First-principles data

Sc at the Σ19 (116)[1-10] symmetric tilt grain boundary in bcc Mo, substituting on the most open Mo site, one solute atom per 0.61 nm² by r²SCAN (remark: this method missed its lab check) -> segregation energy from a substitutional site in bulk Mo (negative if bound) -1.26 eV